Computed values

AlN (aluminum nitride), complex of a Ge-on-Al substitution and a H interstitial, charge -1, spin 1/2, about Cs symmetry, nucleus: N with 3 Al at 1.85 to 1.87 Å and 1 Ge at 2.10 Å, 2.1 Å from the atom with the most spin by HSE06 hybrid DFT (remark: this charge is never the stable one) => principal ¹⁴N hyperfine value (smallest in size) 53.7 MHz, principal ¹⁴N hyperfine value (middle in size) 54.0 MHz, principal ¹⁴N hyperfine value (largest in size) 72.7 MHz, core-polarization part of the isotropic ¹⁴N hyperfine coupling -5.34 MHz
theta-Al2O3, complex of a F-on-O substitution and a Mg-on-Al substitution, charge +1, spin 1/2, on the O site with 3 Al at a mean 1.83 Å and the Al site with 6 O at a mean 1.93 Å, about C1 symmetry, nucleus: O with 3 Al at 1.76 to 1.89 Å, 2.95 Å from the atom with the most spin by HSE06 hybrid DFT (remark: HSE06, which gave the structure, may spread the hole too far) => isotropic ¹⁷O hyperfine coupling a -6.09 MHz, axial ¹⁷O hyperfine coupling b (A∥ = a + 2b) -6.64 MHz, quadrupole coupling eQVzz/h of ¹⁷O 2.42 MHz, field-gradient asymmetry η 0.26, net spin on the atom (in its Voronoi cell) 0.036 electrons, net s spin on the atom (in its PAW sphere) 0.001 electrons
HfZrO4 (hafnium zirconium oxide) (P-1), Fe-on-Hf substitution, an ordered alloy by HSE06 hybrid DFT (remark: this method missed its lab check) => lowest stable charge -2 e
the reaction Si2H6* → 2 SiH3* on Ni/Si-terminated NiSi(111) precovered with 0.6 iPr-dad per nm², 1.54 nm² cell, iPr-dad: 1,4-diisopropyl-1,4-diazabutadiene by RPBE//rev-vdW-DF2 (remark: an adsorbed state may be short-lived; the reactant is unbound in this method, so this means little) => activation barrier from the adsorbed reactant 0.59 eV
the reaction Al(N(CH3)2)* + H* → Al* + HN(CH3)2* on Al/Cu-terminated θ-CuAl2(101) by harmonic transition-state theory on optB88-vdW//rev-vdW-DF2 (remark: the same calculation in rev-vdW-DF2 missed its lab check on barriers; the saddle is only one stage's, and another may be higher; DFT didn't follow the whole path) => log10 of the forward rate constant in s⁻¹ (200 °C, per site at unit coverages) -0.3, log10 of the forward rate constant in s⁻¹ (300 °C, per site at unit coverages) 2.3, log10 of the forward rate constant in s⁻¹ (400 °C, per site at unit coverages) 4.1, log10 of the backward rate constant in s⁻¹ (300 °C, per site at unit coverages) 4.7
the reaction Ni(tmeda)Cl2* → Ni(tmeda)Cl* + Cl* on Al/Ni-terminated NiAl(110) precovered with 21.9 Ni per nm², 1.64 nm² cell, tmeda: tetramethylethylenediamine by r2SCAN+rVV10//rev-vdW-DF2 (remark: the same calculation in rev-vdW-DF2 missed its lab check on clean surfaces' barriers; may include the slab's own magnetism; may be bound too weakly, as this method favours another spin; further bonds break past the saddle) => energy of the transition state relative to the gas-phase reactant -2.39 eV, energy of the transition state less that on the clean surface, both relative to the gas -1.20 eV
adsorbed CH2OH on Ru(0001) with preadsorbed CO at 9.8 per nm², 1.02 nm² cell by rev-vdW-DF2 => shortest bond from adsorbate C to surface Ru 2.15 Å, shortest bond from adsorbate H to surface Ru 2.00 Å, shortest bond from adsorbate O to surface Ru 2.26 Å, longest C-H bond length within the adsorbate 1.14 Å, C-O bond length within the adsorbate 1.45 Å, O-H bond length within the adsorbate 0.98 Å
amorphous Ga-Zn oxide (Ga:Zn = 2:1), O atom (bonded to 2 Ga and 1 Zn at 1.82 to 1.98 Å) (the higher in coupling of 2 such), defect-free, quenched sample 3 by r2SCAN with semicore states (remark: such values missed their lab check; a learned potential made the glass) => quadrupole coupling C_Q of ¹⁷O 5.34 MHz
bare α-quartz SiO2(0001) closed by siloxane bridges, etch step (*O)3SiF + HF(g) → (*O)2SiF2 + *OH (HF breaking the Si-O back bond; once the site has reacted with 1 HF), 1.44 nm² cell by r2SCAN+rVV10 (remark: this method missed its lab check on barriers) => activation barrier (from the adsorbed state) 1.16 eV, transition-state energy (relative to the separated reactants) 0.82 eV, reverse barrier 0.69 eV
GaAs (gallium arsenide), Cr-on-Ga substitution, charge 0, spin 3/2, about C3v symmetry, nucleus: Ga with 4 As at 2.45 to 2.47 Å, 3.99 Å from the atom with the most spin, mean of 6 alike by DD-PBE0 on HSE06 geometries => net spin on the atom (in its Voronoi cell) 0.002 electrons
reaction Ti(C6H6)2* → Ti(cyclo[CCHCHCHCHCH])(C6H6)* + H* on Si/Ti-terminated C54-TiSi2(131) (axes a < b < c) by RPBE//rev-vdW-DF2 (remark: the barrier may be too low, as DFT didn't follow the whole path) => activation barrier from the adsorbed reactant 1.11 eV, energy of the transition state relative to the gas-phase reactant 0.91 eV
Cl on O's site in amorphous In-Zn oxide (In:Zn = 2:1) by HISS (remark: a learned potential made the glass; not checked against measurements; only 4 of 8 sites gave a value; a lower hop is often missed; one hop doesn't show how mobile it is; the sites that gave a value needn't be typical) => standard deviation over sites of the lowest single-hop barrier (charge +1, Cl moves to another place) 1.13 eV
amorphous In-Ga oxide (In:Ga = 2:1), O atom (bonded to 2 In and 1 Ga; 2.86 Å from the defect) at interstitial H (charge +1; as a hydroxyl; nearest metals Ga at 2.4 Å, In at 2.6 Å, Ga at 2.8 Å, Ga at 2.9 Å and In at 3.0 Å) by r2SCAN meta-GGA (remark: such values missed their lab check; a learned potential made the glass) => quadrupole coupling C_Q of ¹⁷O 4.92 MHz, field-gradient asymmetry η 0.56
C2H4/Si0.5Ge0.5(100) with OH bonded to the dimer Si and H bonded to the dimer Ge, alternating from side to side along the row, coverage 0.82 per nm², reacted: 1 of its C on 1 Si, 1 of its C on 1 Ge, inserted into a surface bond, and in the surface 1 Ge-Si bond opened by RPBE-D3//r2SCAN+rVV10 (remark: not checked against measurements; one random arrangement of the alloy; other products may be lower) => reactive adsorption energy from the gas (negative if exothermic) -1.05 eV
Si, complex of Bi at a substitutional site and Te at a substitutional site, net spin 0 μB at charge +1 and 1 μB at charge 0 by HISS (remark: it has rearranged away from the named sites; depends on the cell's size; such values missed their lab check) => emission width at 0 K (hole capture at charge 0) 0.07 eV
monoclinic ZrO2 (P21/c), Mg on Zr's site next to Sc on Zr's site, charge -1, atom: Mg with 7 O at 2.04 to 2.32 Å, part of the defect by r2SCAN ΔSCF (remark: such values missed their lab check, which had only other elements; the frozen core may make Mg's shifts 10 to 20% too large) => core-level Mg 2p binding-energy shift (relative to Mg on Zr's site at charge -2) 0.33 eV, initial-state part of the Mg 2p shift (relative to Mg on Zr's site at charge -2) 0.33 eV, final-state (screening) part of the Mg 2p shift (relative to Mg on Zr's site at charge -2) 0.00 eV